First-principles data

- Zn(C2H5)2(ads) → Zn(C2H5)(ads) + C2H5(ads) on O-covered Ru(0001), initial O coverage 9.8 atoms nm⁻², cell cross-section 1.02 nm^2: rev-vdW-DF2 length of the breaking Zn-C bond in the transition state 2.10 Å, imaginary frequency of the transition state (magnitude, rigid slab) 250 cm⁻¹, net Bader charge on the adsorbate in the activated complex 0.42 e, change in forward activation energy on including zero-point energy -0.02 eV